Relaxed structures from a DFT study of the reaction Zr-O + NH3 → Zr-NH2 + H-O of one molecule with one Zr-O bond in amorphous ZrSiO4

They can include metastable forms, forms that only their symmetry keeps from distorting, and reference structures, such as a clean host or a free molecule. Many lattices were held, and may come from another functional. Learned potentials proposed many of the starting structures, and made any amorphous part.

A cell of the film with the gas or its products, at a minimum along the reaction's path (3 H, 1 N, 72 O, 18 Si and 18 Zr atoms), relaxed in r2SCAN+rVV10:
112
Lattice="11.027 0.1144 0.3811 0.112 11.259 0.0168 0.3667 0.0094 11.611" pbc="T T T"
Zr 6.897 9.56 0.312
Zr 1.919 8.091 0.585
O 3.182 1.888 0.829
Zr 9.838 7.739 0.772
O 6.428 1.714 0.965
O 2.296 4.2 0.993
Si 9.047 4.379 1.137
O 10.043 5.676 1.085
O 3.886 7.198 1.091
O 5.013 10.03 1.054
Zr 10.286 1.618 1.168
O 7.585 4.962 1.516
O 7.948 8.323 1.538
Zr 3.462 11.05 1.46
O 1.202 6.62 1.787
O 0.286 0.164 1.921
O 11.118 9.007 1.925
O 10.078 3.518 2.119
O 7.204 10.644 2.132
Si 7.091 0.993 2.224
Zr 0.654 4.842 2.289
O 2.744 9.353 2.253
O 8.646 1.396 2.539
O 5.246 4.345 2.517
Zr 3.554 3.285 2.616
Si 6.524 5.341 2.712
O 6.031 6.89 2.802
O 4.142 1.127 2.928
Zr 4.344 8.128 2.893
O 1.433 2.821 3.052
Si 11.029 10.132 3.075
O 2.568 4.957 3.51
O 9.441 10.151 3.497
Zr 7.655 8.895 3.603
O 8.997 7.329 3.664
O 6.561 1.395 3.757
O 5.476 9.404 3.885
O 7.486 5.099 4.042
O 0.768 9.764 4.117
Si 4.999 1.374 4.29
O 10.25 5.112 4.334
O 3.331 7.384 4.366
Si 0.968 2.139 4.476
Si 8.817 5.958 4.472
Zr 8.796 0.628 4.572
O 10.562 1.525 4.676
O 4.489 2.872 4.667
Si 2.836 5.917 4.795
O 2.204 1.171 4.894
O 7.487 10.449 5.192
O 6.99 7.988 5.395
O 4.764 0.394 5.525
O 1.361 6.072 5.511
O 0.831 3.277 5.635
Si 0.316 9.805 5.692
O 3.946 5.295 5.772
Zr 5.719 9.636 5.976
O 8.808 6.083 6.109
O 9.838 10.516 6.114
O 0.345 8.329 6.347
O 8.283 1.397 6.353
Zr 10.544 4.793 6.518
Zr 2.817 0.349 6.58
O 1.182 10.795 6.609
Zr 4.743 3.754 6.659
O 3.754 9.789 6.723
O 6.657 3.318 6.87
Si 1.077 6.997 6.884
Zr 7.423 7.267 7.278
Si 8.014 2.62 7.394
O 9.253 3.638 7.439
O 3.57 2.229 7.527
O 5.547 8.116 7.482
O 2.474 7.163 7.602
Zr 8.527 10.827 7.655
O 6.419 10.894 7.734
O 11.042 6.099 7.963
O 8.312 8.839 7.951
Zr 3.704 8.486 8.444
O 4.822 4.574 8.45
O 7.986 1.682 8.739
O 7.033 5.957 8.758
O 2.03 9.517 8.978
O 9.934 10.907 9.01
Si 3.648 1.934 9.142
O 2.528 0.736 9.188
Si 5.838 11.068 9.262
O 5.121 1.341 9.491
Si 5.989 4.966 9.502
O 4.687 10.022 9.483
H 9.261 7.682 9.74
H 10.089 6.299 9.927
Si 2.05 10.681 10.04
O 3.243 3.133 10.124
O 6.761 3.684 10.101
H 8.484 6.372 10.311
O 7.091 11.037 10.328
N 9.371 6.881 10.37
O 3.677 7.666 10.391
Si 10.065 10.802 10.583
O 0.564 11.043 10.627
Zr 7.651 2.106 10.751
O 5.321 5.632 10.824
O 0.828 7.764 10.937
O 6.318 8.028 11.111
Si 4.975 7.14 11.235
O 9.407 9.475 11.221
O 9.265 0.778 11.418
O 1.11 2.385 11.431
O 2.785 10.335 11.446
Si 2.598 2.928 11.602
O 9.201 3.283 11.577

A cell of the film after the reaction (3 H, 1 N, 72 O, 18 Si and 18 Zr atoms), relaxed in r2SCAN+rVV10:
112
Lattice="11.027 0.1144 0.3811 0.112 11.259 0.0168 0.3667 0.0094 11.611" pbc="T T T"
Zr 6.838 9.614 0.275
Zr 9.585 7.677 0.649
Zr 1.928 8.059 0.676
O 3.205 1.897 0.813
O 6.447 1.743 0.954
O 2.285 4.186 0.979
O 4.977 10.089 1.027
Si 9.092 4.449 1.103
O 3.924 7.23 1.094
Zr 10.282 1.605 1.183
O 10.167 5.699 1.267
O 7.86 8.305 1.509
Zr 3.418 11.07 1.463
O 7.639 4.994 1.567
O 1.337 6.595 1.798
O 0.266 0.107 1.904
O 11.087 8.931 1.861
O 10.085 3.502 2.081
O 7.181 10.649 2.109
Si 7.082 0.999 2.214
O 2.729 9.32 2.232
Zr 0.645 4.819 2.298
O 8.639 1.381 2.541
O 5.269 4.33 2.501
Zr 3.567 3.292 2.598
Si 6.541 5.328 2.734
O 6.02 6.87 2.843
O 4.129 1.139 2.92
Zr 4.343 8.105 2.923
O 1.418 2.821 3.032
Si 10.989 10.056 3.018
O 2.595 4.939 3.519
O 9.407 10.116 3.461
Zr 7.625 8.885 3.606
O 6.547 1.392 3.748
O 8.947 7.318 3.666
O 5.454 9.409 3.884
O 7.468 5.079 4.085
O 0.724 9.698 4.071
Si 4.987 1.374 4.282
O 10.242 5.105 4.337
O 3.306 7.387 4.385
Si 0.952 2.132 4.453
Si 8.806 5.948 4.48
Zr 8.79 0.608 4.559
O 10.543 1.529 4.65
O 4.476 2.871 4.664
Si 2.841 5.904 4.802
O 2.175 1.141 4.851
O 7.47 10.44 5.173
O 6.959 7.985 5.402
O 4.738 0.383 5.507
O 1.365 6.045 5.517
O 0.828 3.258 5.623
Si 0.29 9.765 5.65
O 3.964 5.313 5.779
Zr 5.714 9.636 5.99
O 8.817 6.091 6.114
O 9.829 10.52 6.093
O 8.257 1.396 6.334
O 0.296 8.291 6.312
Zr 2.79 0.343 6.545
Zr 10.539 4.776 6.518
O 1.186 10.728 6.57
Zr 4.726 3.752 6.657
O 3.746 9.79 6.75
O 6.635 3.318 6.87
Si 1.049 6.982 6.872
Zr 7.44 7.271 7.283
Si 7.994 2.617 7.381
O 9.238 3.626 7.418
O 3.507 2.236 7.488
O 5.536 8.107 7.493
O 2.426 7.191 7.621
Zr 8.513 10.845 7.647
O 6.394 10.906 7.717
O 8.28 8.881 7.91
O 11.03 6.078 7.961
O 4.775 4.576 8.447
Zr 3.718 8.477 8.438
O 7.968 1.697 8.736
O 6.994 5.949 8.719
O 9.926 10.943 8.997
O 2.474 0.695 9.107
Si 3.581 1.92 9.097
O 1.965 9.435 9.056
Si 5.8 11.085 9.238
O 5.053 1.341 9.438
Si 5.954 4.977 9.484
O 4.653 10.027 9.463
H 1.024 8.053 9.93
H 9.72 6.132 10.017
Si 2.019 10.679 10.037
O 3.183 3.109 10.091
O 6.697 3.686 10.093
O 7.048 11.063 10.306
H 8.204 6.67 10.385
O 3.619 7.672 10.414
Si 10.028 10.83 10.572
O 0.533 11.02 10.628
N 9.156 6.585 10.738
Zr 7.678 2.177 10.754
O 5.301 5.665 10.803
O 0.8 7.73 10.827
O 6.272 8.083 11.052
Si 4.955 7.169 11.216
O 9.342 9.519 11.204
O 9.258 0.817 11.408
O 1.12 2.326 11.436
O 2.78 10.402 11.436
O 9.216 3.355 11.54
Si 2.592 2.913 11.592

A cell of the film with the gas or its products, at a minimum along the reaction's path (3 H, 1 N, 72 O, 18 Si and 18 Zr atoms), relaxed in r2SCAN+rVV10:
112
Lattice="11.0825 0.2648 -0.0684 0.2659 10.9718 -0.0419 -0.0773 -0.031 11.6373" pbc="T T T"
Zr 0.295 10.832 -0.006
O 0.657 8.308 0.437
O 9.739 4.174 0.575
O 4.718 3.558 0.802
Si 6.329 6.329 0.893
O 1.219 5.127 0.957
O 6.328 8.001 1.052
O 2.171 10.201 1.2
O 9.837 10.832 1.238
O 0.592 1.73 1.413
O 7.707 5.698 1.416
O 4.238 0.629 1.478
Zr 3.207 4.655 1.543
O 2.776 7.502 1.526
O 7.522 3.059 1.59
Si 1.661 8.677 1.642
Zr 5.791 2.043 1.741
Si 8.543 4.301 1.652
O 5.092 5.968 1.931
Si 3.364 10.835 2.192
O 7.009 0.332 2.547
Si 8.909 11.104 2.502
O 2.379 3.213 2.633
Si 1.333 2.021 2.874
O 0.853 8.931 2.99
O 3.615 9.431 3.04
O 9.212 4.508 3.143
Zr 4.282 7.488 3.099
O 2.253 0.72 3.343
O 9.207 1.412 3.343
O 3.058 5.761 3.441
O 5.256 2.795 3.474
H 6.304 5.523 3.628
O 8.916 9.812 3.569
H 7.694 6.389 3.725
O 0.609 4.911 3.77
O 9.763 7.071 3.788
O 6.011 8.36 3.931
Si 10.136 5.495 4.024
O 0.341 2.181 4.143
O 4.789 0.108 4.213
N 6.97 5.936 4.286
Zr 10.629 8.806 4.296
Zr 6.897 10.211 4.433
Si 1.815 5.689 4.5
Si 10.142 1.608 4.636
H 7.352 5.126 4.781
O 1.128 7.136 4.908
O 3.827 7.727 5.139
O 10.865 11.075 5.123
Zr 4.856 1.922 5.202
Zr 3.661 9.857 5.2
O 6.76 1.014 5.577
O 10.004 5.208 5.624
O 9.346 2.317 5.827
Zr 5.949 7.278 5.888
O 2.328 5.322 5.983
O 5.098 5.54 5.977
O 1.901 9.403 6.001
O 3.054 2.847 6.086
O 7.764 9.28 6.102
O 5.352 9.402 6.223
O 10.34 8.807 6.407
O 7.687 4.443 6.544
O 3.684 0.544 6.558
O 8.309 6.94 6.594
O 5.567 2.981 6.784
Si 8.913 5.412 6.784
Zr 1.919 7.354 6.849
Zr 7.615 2.486 6.852
Si 8.844 8.462 6.938
Zr 3.978 4.502 7.128
Zr 0.384 10.489 7.157
Si 2.751 1.705 7.259
O 1.264 1.114 7.39
O 0.499 6.361 7.809
O 5.813 7.492 7.933
O 3.332 6.484 7.99
O 9.712 0.504 8.25
Zr 5.569 9.51 8.239
O 9.451 5.314 8.313
O 1.246 8.913 8.337
O 8.739 8.679 8.525
O 3.302 2.428 8.607
O 3.686 9.731 8.647
O 8.438 2.688 8.653
Si 10.741 6.028 8.937
O 6.598 11.092 8.887
O 4.714 4.64 9.075
Si 9.247 1.533 9.428
Si 2.352 9.319 9.477
Zr 4.533 6.653 9.714
O 0.529 4.869 10.044
O 10.422 7.276 10.005
Si 9.421 8.609 10.009
O 5.591 8.532 10.194
O 2.741 7.919 10.256
O 10.233 9.929 10.326
O 1.757 10.524 10.326
Si 6.618 0.642 10.437
O 10.551 1.894 10.416
Zr 4.094 3.216 10.41
O 8.181 1.012 10.545
O 5.617 1.837 10.866
O 5.951 5.962 11.007
O 8.187 8.324 11.008
O 3.265 5.578 11.131
O 2.339 3.054 11.322
Zr 1.416 6.541 11.259
Si 6.683 8.829 11.367
O 6.673 10.437 11.519
Zr 0.349 3.308 11.588

A cell of the film after the reaction (3 H, 1 N, 72 O, 18 Si and 18 Zr atoms), relaxed in r2SCAN+rVV10:
112
Lattice="11.0825 0.2648 -0.0684 0.2659 10.9718 -0.0419 -0.0773 -0.031 11.6373" pbc="T T T"
Zr 0.335 10.792 0.011
O 0.721 8.239 0.429
O 9.748 4.12 0.599
O 4.628 3.521 0.802
Si 6.35 6.296 0.821
O 1.234 5.069 0.905
O 6.342 7.97 1.074
O 2.268 10.104 1.16
O 9.861 10.826 1.231
O 0.629 1.663 1.387
O 7.724 5.695 1.375
O 4.297 0.579 1.479
O 2.827 7.366 1.531
O 7.5 3.075 1.597
Zr 3.202 4.731 1.567
Si 1.761 8.581 1.626
Zr 5.77 2.063 1.735
Si 8.543 4.3 1.656
O 5.047 5.913 1.732
Si 3.432 10.749 2.174
O 7.061 0.389 2.54
Si 8.958 11.147 2.492
O 2.403 3.19 2.577
Si 1.391 1.976 2.834
O 0.926 8.896 2.954
O 3.703 9.349 3.022
O 9.19 4.552 3.149
Zr 4.535 7.377 3.128
O 2.29 0.655 3.295
O 9.262 1.456 3.327
O 5.259 2.844 3.473
O 3.151 5.726 3.487
H 7.099 6.545 3.505
O 8.975 9.869 3.574
O 0.64 4.947 3.743
O 9.807 7.113 3.755
Si 10.153 5.536 3.987
O 6.05 8.625 3.978
O 0.415 2.173 4.118
H 6.249 5.242 4.061
N 6.306 6.262 4.088
O 4.817 0.169 4.208
Zr 10.688 8.826 4.253
Zr 6.971 10.333 4.402
Si 1.863 5.689 4.493
Si 10.206 1.628 4.621
O 1.189 7.14 4.909
O 10.918 11.089 5.1
Zr 4.84 1.961 5.183
O 3.959 7.695 5.193
Zr 3.716 9.844 5.152
O 6.781 1.067 5.604
O 10.049 5.246 5.591
O 9.4 2.325 5.818
Zr 6.025 7.498 5.891
O 3.036 2.875 5.988
O 2.397 5.333 5.977
O 1.953 9.396 5.988
O 7.718 9.252 6.101
H 6.234 4.99 6.303
O 5.381 5.519 6.314
O 5.331 9.499 6.308
O 7.692 4.457 6.423
O 10.333 8.827 6.364
O 3.632 0.578 6.499
O 8.295 6.954 6.539
Si 8.915 5.435 6.699
Zr 7.655 2.491 6.823
O 5.572 3.011 6.773
Zr 1.956 7.351 6.844
Si 8.852 8.471 6.913
Zr 0.41 10.483 7.135
Si 2.705 1.746 7.171
Zr 3.928 4.437 7.213
O 1.227 1.158 7.364
O 0.526 6.352 7.801
O 3.355 6.433 7.98
O 5.789 7.564 7.978
O 9.725 0.455 8.242
O 9.432 5.328 8.236
O 1.244 8.896 8.317
Zr 5.533 9.563 8.315
O 3.282 2.574 8.46
O 8.762 8.666 8.501
O 8.489 2.663 8.616
O 3.649 9.782 8.66
Si 10.723 6.013 8.899
O 6.336 0.158 8.958
O 4.75 4.621 9.088
Si 9.268 1.496 9.417
Si 2.338 9.296 9.471
Zr 4.569 6.652 9.678
O 0.485 4.833 10.01
O 10.407 7.25 9.982
Si 9.414 8.59 10
O 2.747 7.882 10.217
O 5.538 8.57 10.256
O 1.744 10.5 10.314
O 10.568 1.846 10.404
Zr 4.063 3.232 10.431
O 10.232 9.896 10.353
Si 6.631 0.661 10.47
O 8.193 1.03 10.547
O 5.621 1.847 10.901
O 6.033 5.983 10.915
O 8.158 8.304 10.974
O 2.275 2.908 11.141
O 3.267 5.49 11.064
Zr 1.422 6.49 11.204
Si 6.676 8.832 11.392
O 6.713 10.44 11.544
Zr 0.346 3.257 11.559

A cell of the film with the gas or its products, at a minimum along the reaction's path (3 H, 1 N, 72 O, 18 Si and 18 Zr atoms), relaxed in r2SCAN+rVV10:
112
Lattice="11.027 0.1144 0.3811 0.112 11.259 0.0168 0.3667 0.0094 11.611" pbc="T T T"
Zr 6.893 9.454 0.259
Zr 1.834 8.093 0.461
O 3.081 1.796 0.743
Si 8.878 4.468 0.67
Zr 9.859 7.691 0.74
O 6.318 1.627 0.832
Zr 10.157 1.688 0.923
O 2.216 4.113 0.899
O 3.686 7.1 0.981
O 4.994 9.914 1.076
O 7.445 4.801 1.327
O 0.634 6.465 1.409
Zr 3.443 10.988 1.36
O 7.956 8.287 1.502
O 0.151 0.231 1.707
O 10.083 3.846 1.668
O 11.136 9.007 1.894
O 7.229 10.64 2.024
Si 7.052 0.99 2.097
O 2.694 9.33 2.143
Zr 0.604 4.753 2.301
O 8.591 1.503 2.393
O 5.16 4.194 2.366
Zr 3.479 3.197 2.52
Si 6.421 5.218 2.516
O 5.889 6.748 2.567
Zr 4.38 8.134 2.698
O 4.076 1.076 2.849
Si 10.999 10.226 2.94
O 1.372 2.788 3.013
O 2.526 4.995 3.312
O 9.425 10.176 3.408
O 8.965 7.233 3.529
O 6.511 1.368 3.638
Zr 7.694 8.892 3.556
O 5.541 9.322 3.778
O 7.377 5.021 3.851
O 0.785 9.969 3.971
O 3.261 7.436 4.132
Si 4.954 1.349 4.207
O 10.114 4.981 4.23
Si 8.691 5.864 4.313
Si 0.903 2.116 4.442
Zr 8.727 0.668 4.45
O 10.503 1.532 4.554
O 4.415 2.827 4.611
Si 2.82 5.965 4.595
O 2.161 1.217 4.911
O 7.494 10.43 5.13
O 1.325 6.07 5.295
O 7.007 7.943 5.291
O 4.733 0.285 5.373
O 3.981 5.356 5.512
Si 0.313 9.904 5.539
O 0.677 3.27 5.569
Zr 5.727 9.551 5.88
O 8.64 5.97 5.951
O 0.287 8.371 6.043
O 9.847 10.632 5.994
O 8.18 1.436 6.202
Zr 10.334 4.765 6.436
Zr 2.875 0.27 6.508
O 1.203 10.77 6.548
Zr 4.549 3.843 6.643
Si 0.959 7.036 6.614
O 3.757 9.682 6.605
O 6.467 3.245 6.856
H 1.723 3.842 6.982
Zr 7.418 7.207 7.236
Si 7.85 2.587 7.306
O 9.084 3.62 7.403
O 2.334 7.151 7.407
O 5.527 8 7.376
O 3.791 1.986 7.53
Zr 8.484 10.821 7.504
N 2.454 4.259 7.564
H 2.371 5.28 7.598
O 6.35 10.829 7.638
O 10.88 6.192 7.697
O 8.261 8.849 7.737
O 4.925 4.86 8.307
Zr 3.666 8.364 8.311
H 2.368 3.937 8.525
O 7.899 1.559 8.597
O 7.203 5.999 8.824
O 2.037 9.452 8.835
O 9.87 10.807 8.889
Si 3.74 1.757 9.141
O 2.548 0.645 9.19
Si 5.838 10.886 9.191
Si 6.081 5.007 9.434
O 4.666 9.865 9.384
O 5.177 1.155 9.618
O 6.699 3.591 9.913
Si 2.002 10.573 9.941
O 3.321 3.029 10.048
O 3.614 7.523 10.246
O 7.109 10.835 10.222
Si 10.006 10.668 10.459
O 0.509 10.942 10.483
Zr 7.494 1.964 10.588
O 5.354 5.553 10.794
O 0.768 7.895 10.796
O 6.191 7.976 11.135
O 9.379 9.316 11.102
O 1.07 2.331 11.211
Si 4.878 7.035 11.165
O 9.187 0.655 11.286
O 2.739 10.191 11.348
O 9.076 3.126 11.372
Si 2.55 2.858 11.489
O 9.787 5.867 11.695

A cell of the film with the gas or its products, at a minimum along the reaction's path (3 H, 1 N, 72 O, 18 Si and 18 Zr atoms), relaxed in r2SCAN+rVV10:
112
Lattice="11.027 0.1144 0.3811 0.112 11.259 0.0168 0.3667 0.0094 11.611" pbc="T T T"
Zr 1.905 8.097 0.423
O 3.152 1.817 0.696
Si 8.932 4.489 0.654
Zr 9.931 7.694 0.684
O 6.391 1.661 0.817
Zr 10.213 1.702 0.904
O 2.311 4.145 0.895
O 3.769 7.094 0.978
O 5.056 9.954 0.982
O 7.515 4.85 1.327
Zr 3.506 10.993 1.321
O 0.69 6.462 1.369
O 8.035 8.285 1.463
O 0.175 8.893 1.471
O 0.19 0.232 1.667
O 10.124 3.868 1.66
O 7.285 10.636 1.976
Si 7.124 0.984 2.061
O 2.774 9.312 2.11
Zr 0.648 4.757 2.305
O 8.663 1.494 2.366
O 5.229 4.252 2.38
Zr 3.549 3.221 2.479
Si 6.517 5.246 2.549
O 6.001 6.788 2.619
Zr 4.403 8.094 2.732
O 4.169 1.085 2.788
O 1.423 2.771 2.922
Si 11.046 10.224 2.895
O 2.56 4.972 3.357
O 9.475 10.154 3.364
Zr 7.737 8.844 3.526
O 6.597 1.349 3.608
O 9.017 7.216 3.572
O 5.561 9.33 3.75
O 7.482 5.01 3.872
O 0.847 10.008 3.919
Si 5.036 1.334 4.148
O 10.246 4.986 4.249
O 3.332 7.372 4.189
Zr 8.806 0.643 4.415
Si 0.991 2.124 4.38
Si 8.814 5.832 4.374
O 10.571 1.539 4.554
O 4.517 2.822 4.55
Si 2.839 5.915 4.663
O 2.259 1.179 4.766
O 7.546 10.396 5.089
O 7.03 7.92 5.278
O 4.812 0.328 5.364
O 1.368 6.054 5.392
O 0.893 3.279 5.506
Si 0.393 9.957 5.493
O 3.955 5.281 5.617
Zr 5.765 9.559 5.855
O 8.766 5.944 6.004
O 0.519 8.453 6.015
O 9.891 10.584 5.95
O 8.23 1.388 6.17
Zr 2.903 0.327 6.437
Zr 4.734 3.743 6.532
O 1.209 10.913 6.492
Zr 10.596 4.747 6.586
O 3.78 9.734 6.57
Si 1.043 7.098 6.677
O 6.626 3.291 6.754
Zr 7.481 7.194 7.184
Si 7.978 2.573 7.25
O 9.215 3.571 7.335
O 5.565 8.039 7.349
O 3.638 2.169 7.449
O 2.421 7.143 7.471
Zr 8.534 10.792 7.468
O 6.409 10.837 7.603
O 10.851 6.406 7.717
O 8.312 8.834 7.742
N 0.587 3.939 8.257
O 4.823 4.611 8.302
Zr 3.714 8.418 8.29
H 0.599 2.931 8.423
H 1.536 4.291 8.404
O 7.952 1.589 8.565
O 7.063 5.931 8.683
O 2.072 9.515 8.79
O 9.916 10.842 8.858
O 2.57 0.714 9.143
Si 3.715 1.874 9.067
Si 5.858 10.964 9.14
O 5.178 1.256 9.43
H 11.048 4.477 9.378
Si 6 4.939 9.383
O 4.69 9.944 9.362
O 6.715 3.6 9.934
Si 2.056 10.627 9.905
O 3.32 3.106 10.018
O 7.1 10.925 10.214
O 3.668 7.614 10.263
Si 10.062 10.698 10.427
O 0.558 10.997 10.448
Zr 7.549 1.979 10.564
O 5.298 5.56 10.715
O 0.835 7.91 10.751
Si 4.931 7.056 11.143
O 6.277 7.948 11.107
O 9.434 9.338 11.055
O 1.119 2.381 11.214
O 9.235 0.674 11.261
O 9.134 3.153 11.342
O 2.774 10.233 11.32
Si 2.608 2.898 11.475
O 9.855 5.862 11.627
Zr 7.319 9.471 11.827

A cell of the film after the reaction (3 H, 1 N, 72 O, 18 Si and 18 Zr atoms), relaxed in r2SCAN+rVV10:
112
Lattice="11.027 0.1144 0.3811 0.112 11.259 0.0168 0.3667 0.0094 11.611" pbc="T T T"
Zr 6.895 9.432 0.285
Zr 1.83 8.178 0.453
Si 8.832 4.565 0.666
O 6.313 1.683 0.848
O 3.052 1.876 0.754
Zr 9.872 7.764 0.755
Zr 10.175 1.766 0.937
O 2.243 4.222 0.872
O 3.656 7.158 1.014
O 4.998 9.944 1.052
O 7.404 4.901 1.337
Zr 3.474 11.058 1.34
O 0.614 6.53 1.395
O 7.969 8.321 1.532
O 0.103 0.274 1.71
O 10.03 3.923 1.656
O 11.127 9.064 1.929
O 7.2 10.676 2.041
Si 7.062 1.027 2.09
O 2.69 9.426 2.149
O 5.095 4.334 2.349
Zr 0.546 4.82 2.288
O 8.591 1.543 2.387
Zr 3.445 3.274 2.497
Si 6.376 5.33 2.518
O 5.886 6.878 2.588
Zr 4.318 8.197 2.736
O 4.103 1.149 2.812
O 1.257 2.807 2.814
Si 10.955 10.281 2.972
O 2.431 4.987 3.369
O 9.378 10.223 3.442
O 6.527 1.417 3.639
O 8.911 7.348 3.598
Zr 7.625 8.956 3.585
O 5.429 9.434 3.825
O 7.311 5.122 3.866
O 0.735 10.007 4.005
O 3.225 7.421 4.148
Si 4.961 1.429 4.169
O 10.045 5.097 4.193
Si 0.818 2.176 4.267
Si 8.628 5.958 4.333
Zr 8.662 0.703 4.471
O 10.438 1.537 4.503
O 4.434 2.912 4.554
Si 2.723 5.979 4.641
O 2.101 1.31 4.731
O 7.42 10.492 5.182
O 0.577 3.399 5.311
O 1.226 6.159 5.31
O 6.913 8.011 5.293
O 4.696 0.442 5.394
O 3.817 5.344 5.614
Si 0.288 9.982 5.584
Zr 5.613 9.674 5.903
O 8.598 6.047 5.976
O 9.801 10.674 6.043
O 8.143 1.485 6.234
O 0.3 8.473 6.157
Zr 10.327 4.875 6.405
Zr 2.767 0.603 6.475
H 1.781 3.201 6.463
O 1.183 10.935 6.519
Zr 4.516 3.812 6.611
Si 0.949 7.095 6.682
O 6.507 3.39 6.824
O 3.745 9.973 6.794
N 2.523 2.828 7.066
Zr 7.294 7.276 7.209
Si 7.864 2.684 7.303
O 5.407 8.081 7.317
O 9.133 3.67 7.384
O 2.348 7.212 7.41
H 5.357 1.173 7.65
Zr 8.448 10.887 7.558
O 10.875 6.235 7.748
O 6.274 11.012 7.748
O 4.544 1.761 7.78
O 8.098 8.934 7.771
H 2.247 3.103 8.015
O 4.674 4.757 8.323
Zr 3.588 8.482 8.317
O 7.867 1.669 8.618
O 6.947 5.992 8.718
O 1.967 9.551 8.874
O 9.861 10.857 8.91
O 2.654 0.711 9.182
Si 3.935 1.705 9.345
Si 5.89 10.806 9.345
Si 5.869 4.997 9.401
O 4.739 9.778 9.508
O 6.533 3.605 9.911
Si 1.988 10.695 9.948
O 5.232 1.004 10.032
O 3.411 3.041 10.061
O 7.259 10.731 10.204
O 3.552 7.621 10.294
Si 9.999 10.766 10.488
O 0.503 11.112 10.477
Zr 7.478 2.065 10.614
O 5.202 5.583 10.768
O 0.761 7.985 10.8
O 1.069 2.452 11.193
Si 4.823 7.084 11.179
O 6.195 7.939 11.173
O 9.419 9.413 11.174
O 9.183 0.764 11.297
O 9.02 3.244 11.347
O 2.721 10.306 11.354
Si 2.556 2.958 11.475
O 9.751 5.957 11.693

A cell of the film with the gas or its products, at a minimum along the reaction's path (3 H, 1 N, 72 O, 18 Si and 18 Zr atoms), relaxed in r2SCAN+rVV10:
112
Lattice="11.027 0.1144 0.3811 0.112 11.259 0.0168 0.3667 0.0094 11.611" pbc="T T T"
Zr 7.032 9.51 0.319
Zr 9.862 7.481 0.51
Si 8.905 4.52 0.652
O 6.283 1.607 0.933
O 3.206 2.111 0.879
O 3.686 7.348 0.947
Zr 10.157 1.761 0.967
O 2.113 4.338 0.991
O 5.114 10.013 0.998
O 0.293 9.002 1.307
O 7.535 4.957 1.406
Zr 3.679 11.222 1.405
O 8.119 8.304 1.549
O 10.087 3.837 1.653
O 0.097 0.311 1.767
O 10.345 6.278 1.954
O 2.825 9.563 2.1
O 7.273 10.646 2.121
Si 7.084 1 2.177
O 5.193 4.358 2.4
Zr 0.533 4.911 2.439
H 0.783 7.662 2.422
O 8.612 1.518 2.464
Zr 3.507 3.371 2.62
Si 6.471 5.362 2.559
O 5.938 6.909 2.604
Zr 4.333 8.251 2.757
O 4.128 1.222 2.949
Si 11.046 10.227 2.86
O 1.328 2.938 3.093
N 0.755 7.077 3.261
O 9.486 10.12 3.403
O 2.629 5.055 3.492
Zr 7.699 8.875 3.602
O 6.566 1.386 3.725
O 5.5 9.441 3.818
O 7.344 5.115 3.943
H 1.383 7.526 3.919
O 0.814 9.944 3.93
O 8.932 7.326 3.97
H 10.819 7.362 3.967
Si 5.023 1.45 4.286
O 3.343 7.484 4.285
Zr 8.818 0.633 4.475
Si 0.909 2.213 4.497
O 10.08 4.957 4.45
Si 8.663 5.851 4.535
O 10.518 1.595 4.656
O 4.523 2.945 4.679
Si 2.952 5.991 4.785
O 2.164 1.248 4.867
O 7.534 10.42 5.183
O 6.862 7.973 5.392
O 4.758 0.428 5.482
Si 0.367 9.867 5.512
O 1.526 6.005 5.61
O 0.78 3.287 5.711
O 4.145 5.454 5.71
Zr 5.711 9.631 5.92
O 0.363 8.317 5.986
O 9.9 10.592 6.014
O 8.576 5.877 6.175
O 8.247 1.421 6.253
Zr 2.836 0.435 6.516
Zr 10.435 4.754 6.605
O 1.262 10.713 6.55
Zr 4.8 3.866 6.653
O 3.758 9.86 6.724
Si 1.004 7.061 6.784
O 6.677 3.359 6.865
Zr 7.378 7.242 7.297
Si 7.99 2.574 7.374
O 3.627 2.313 7.478
O 5.492 8.102 7.476
Zr 8.507 10.811 7.521
O 9.254 3.541 7.567
O 2.272 7.402 7.657
O 6.375 10.86 7.681
O 10.882 6.257 7.83
O 8.295 8.851 7.811
Zr 3.723 8.533 8.359
O 4.817 4.65 8.462
O 7.88 1.573 8.662
O 7.001 6.016 8.831
O 9.902 10.915 8.902
O 2.49 0.778 8.961
Si 3.652 1.994 9.084
Si 5.805 11.038 9.207
O 4.599 10.064 9.446
O 5.089 1.324 9.479
Si 5.993 4.977 9.546
O 2.045 9.413 9.559
O 6.703 3.621 10.041
Si 1.998 10.938 10.047
O 3.235 3.145 10.11
O 3.88 7.63 10.196
O 7.027 10.963 10.289
Si 10.005 10.761 10.476
O 0.465 11.219 10.507
Zr 7.476 1.967 10.674
O 5.34 5.572 10.925
O 9.501 9.32 11.01
O 1.117 7.326 11.082
Si 5.019 7.109 11.236
O 6.378 7.976 11.217
O 1.147 2.35 11.339
O 9.628 5.76 11.278
O 9.099 0.613 11.388
O 2.821 10.862 11.432
O 9.024 3.092 11.469
Si 2.551 3.051 11.602
Zr 2.432 8.553 11.63
